DFT results

Formula, Symmetry, Case, Functional, Work function [eV]
AgCuInSn(100) surface, Pmn2_1, slab thickness = 6.2 Å, GGA-PBEsol, 4.22
Cu3Ni2(001) surface, C2/m, slab thickness = 8.0 Å, r²SCAN, 4.44